Calculated properties

Task: estimate the transition-state theory on r²SCAN+rVV10 result for the reaction Mo(cht)(CO)3 → Mo(cht)(CO)2* + CO* (and then CO leaves to the gas; Mo(cht)(CO)3 = tricarbonyl(cycloheptatriene)molybdenum) at a full inhibitor layer of ethanol (bound by EtOH → C2H5O* + ½ H2; 6.7 per nm²), less one molecule per cell, on pristine TiN(100) (1.78 nm² surface unit cell, gas-phase pressure of 10 Pa) (remark: not checked against measurements; with estimated vibrations).
Answer: −k<sub>B</sub> d ln k<sub>des</sub>/d(1/T) of the gaseous product at 250 °C 0.74 eV, log10 of the pre-exponential factor for product desorption in s⁻¹ at 250 °C 15.8 and log10 of the first-order rate constant for desorption of the gaseous product in s⁻¹ at 250 °C 8.7

Q: What does transition-state theory on r²SCAN+rVV10 give for the reaction Mo(CO)6 → Mo(CO)5* + CO on HfO<sub>2</sub> (amorphous, bare surface) (1.19 nm² surface unit cell, gas-phase pressure of 10 Pa) (remark: one patch of a glass that a learned potential made)?
A: The −k<sub>B</sub> d ln k<sub>des</sub>/d(1/T) of the gaseous product at 250 °C is 0.17 eV, the log10 of the pre-exponential factor for product desorption in s⁻¹ at 250 °C is 14.4 and the log10 of the first-order rate constant for desorption of the gaseous product in s⁻¹ at 250 °C is 12.8.

Q: What does transition-state theory on rev-vdW-DF2//r²SCAN+rVV10 give for the reaction MoH(C5H5)2* + H2 → MoH2(C5H5)2* + H* (with that H on an atom that held the fragment, and then MoC10H12 leaves to the gas) on a-Ta<sub>2</sub>O<sub>5</sub> (4.7 OH/nm²) bearing O-MoH(C<sub>5</sub>H<sub>5</sub>)<sub>2</sub>* formed by O-H* + Cp2MoH2 → O-MoH(C<sub>5</sub>H<sub>5</sub>)<sub>2</sub>* + H<sub>2</sub> (1.27 nm² surface unit cell, gas-phase pressure of 10 Pa) (remark: not checked against measurements; one patch of a glass that a learned potential made; the precursor's own reaction is doubtful; the slab has a lower form)?
A: The −k<sub>B</sub> d ln k<sub>des</sub>/d(1/T) of the gaseous product at 250 °C is 1.07 eV and the log10 of the first-order rate constant for desorption of the gaseous product in s⁻¹ at 250 °C is 8.2.

Q: What does transition-state theory on optB88-vdW//r²SCAN+rVV10 give for the reaction Mo(PhEt)2 → Mo(PhEt)* + PhEt (Mo(PhEt)2 = bis(ethylbenzene)molybdenum) on OH-terminated amorphous InGaZnO<sub>4</sub> (6.9 OH nm⁻²) (1.16 nm² surface unit cell, gas-phase pressure of 10 Pa) (remark: not checked against measurements; one patch of a glass that a learned potential made; the slab has a lower form)?
A: The −k<sub>B</sub> d ln k<sub>des</sub>/d(1/T) of the gaseous product at 250 °C is 0.60 eV and the log10 of the first-order rate constant for desorption of the gaseous product in s⁻¹ at 250 °C is 10.9.

Q: What does transition-state theory on optB88-vdW//r²SCAN+rVV10 give for the reaction N-H* + MoOCl4 → N-MoOCl3* + HCl on NH<sub>2</sub>-covered SiO<sub>2</sub>(101) in the α-cristobalite phase with an areal density of 4.9 NH<sub>2</sub>/nm² (1.63 nm² surface unit cell, gas-phase pressure of 10 Pa) (remark: not checked against measurements; the adsorbed by-product has given its proton to another atom; the slab has a lower form; the surface is metastable, as it has a lower form)?
A: The −k<sub>B</sub> d ln k<sub>des</sub>/d(1/T) of the gaseous product at 250 °C is 0.83 eV and the log10 of the first-order rate constant for desorption of the gaseous product in s⁻¹ at 250 °C is 8.5.

Task: estimate the transition-state theory on HSE06-D3(BJ)//r²SCAN+rVV10 result for the reaction Mo(PhEt)(PhEt·H)* + H2 → MoH(PhEt)* + PhEt·H2 on amorphous Al2O3 with 7.2 OH per nm², carrying the product of O-H* + Mo(PhEt)2 → O-Mo(PhEt)(PhEt·H)* (2.22 nm² cell, gas at 10 Pa) (remark: not checked against measurements; one patch of a glass that a learned potential made; the slab has a lower form; with estimated vibrations).
Answer: −k<sub>B</sub> d ln k<sub>des</sub>/d(1/T) of the gaseous product at 250 °C 1.05 eV and log10 of the first-order rate constant for desorption of the gaseous product in s⁻¹ at 250 °C 9.3

Q: What does transition-state theory on r²SCAN+rVV10 give for the reaction RuCp2 → C10H9Ru* + H* (by C-H scission, and then H2O leaves to the gas, taking the surface's OH with it; RuCp2 = bis(cyclopentadienyl)ruthenium) on a-MoO<sub>3</sub> with 4.1 OH/nm² (Mo native oxide model) (1.46 nm² surface unit cell, gas-phase pressure of 10 Pa) (remark: not checked against measurements; a structure isn't fully relaxed; one patch of a glass that a learned potential made; the path was followed in a higher electronic state; with estimated vibrations)?
A: The −k<sub>B</sub> d ln k<sub>des</sub>/d(1/T) of the gaseous product at 250 °C is 1.77 eV, the log10 of the pre-exponential factor for product desorption in s⁻¹ at 250 °C is 17.2 and the log10 of the first-order rate constant for desorption of the gaseous product in s⁻¹ at 250 °C is 0.1.

Task: estimate the transition-state theory on optB88-vdW//r²SCAN+rVV10 result for the reaction C4H9S* + H2O → BuSH + OH* at a full inhibitor layer of butanethiol (bound by BuSH + OH* → C4H9S* + H2O; 3.8 per nm²) on amorphous-like RuO<sub>2</sub> layer on Ru(0001) with 3.8 surface OH per nm² (modelling Ru's native oxide) (1.57 nm² surface unit cell, gas-phase pressure of 10 Pa) (remark: r2SCAN+rVV10 missed its lab check on layers' densities and losses; its electronic state is in doubt; one patch of a glass that a learned potential made).
Answer: −k<sub>B</sub> d ln k<sub>des</sub>/d(1/T) of the gaseous product at 250 °C 0.66 eV and log10 of the first-order rate constant for desorption of the gaseous product in s⁻¹ at 250 °C 12.4

Q: What does transition-state theory on r²SCAN+rVV10 give for the reaction C8H20NSi* + H2O → SiMe2(nBu)(NMe2) + OH* at a full inhibitor layer of butyl(dimethylamino)dimethylsilane (bound by SiMe2(nBu)(NMe2) → SiC8H20N* + ½ H2; 2.0 per nm²) on bare W(110) (1.48 nm² cell, gas at 10 Pa) (remark: this method missed its lab check on layers' densities and losses)?
A: The −k<sub>B</sub> d ln k<sub>des</sub>/d(1/T) of the gaseous product at 250 °C is 1.10 eV, the log10 of the pre-exponential factor for product desorption in s⁻¹ at 250 °C is 18.8 and the log10 of the first-order rate constant for desorption of the gaseous product in s⁻¹ at 250 °C is 8.2.

Task: estimate the transition-state theory on r²SCAN+rVV10 result for the reaction [C4H9O3P]H* + Hf(NMe2)4 → [C4H9O3P]Hf(NMe2)3* + HNMe2 (Hf(NMe2)4 = tetrakis(dimethylamido)hafnium) at a full inhibitor layer of butylphosphonic acid (bound by BuPO3H2 → PC4H10O3* + H*; 2.8 per nm²) on wurtzite CoO(0001) with 5.7 bridging OH per nm² (a model of cobalt's native oxide) (1.40 nm² cell, gas at 10 Pa) (remark: not checked against measurements; a chelated product may be lower; a surface atom is drawn up, over an unknown barrier; an upper limit; with estimated vibrations).
Answer: −k<sub>B</sub> d ln k<sub>des</sub>/d(1/T) of the gaseous product at 250 °C 0.73 eV, log10 of the pre-exponential factor for product desorption in s⁻¹ at 250 °C 16.8 and log10 of the first-order rate constant for desorption of the gaseous product in s⁻¹ at 250 °C 9.8

Q: What does transition-state theory on r²SCAN+rVV10 give for the reaction [C6H6N]* + Ru(tmm)(CO)3 → [C6H6N]Ru(tmm)(CO)2* + CO (Ru(tmm)(CO)3 = tricarbonyl(trimethylenemethane)ruthenium) at a full inhibitor layer of aniline (bound by aniline → C6H6N* + ½ H2; 3.0 per nm²), less one molecule per cell, on clean rhodium (111) surface (0.99 nm² surface unit cell, gas-phase pressure of 10 Pa) (remark: not checked against measurements; r2SCAN+rVV10's magnetism here may be an artefact; with estimated vibrations)?
A: The −k<sub>B</sub> d ln k<sub>des</sub>/d(1/T) of the gaseous product at 250 °C is 1.97 eV, the log10 of the pre-exponential factor for product desorption in s⁻¹ at 250 °C is 15.7 and the log10 of the first-order rate constant for desorption of the gaseous product in s⁻¹ at 250 °C is -3.3.

Q: What does transition-state theory on optB88-vdW//r²SCAN+rVV10 give for the reaction C3H8N* + H2 → NMe3 + H* at a full inhibitor layer of trimethylamine (bound by NMe3 → C3H8N* + ½ H2; 3.3 per nm²) on clean molybdenum (110) surface (1.54 nm² surface unit cell, gas-phase pressure of 10 Pa) (remark: r2SCAN+rVV10 missed its lab check on layers' densities and losses)?
A: The −k<sub>B</sub> d ln k<sub>des</sub>/d(1/T) of the gaseous product at 250 °C is 0.71 eV and the log10 of the first-order rate constant for desorption of the gaseous product in s⁻¹ at 250 °C is 10.3.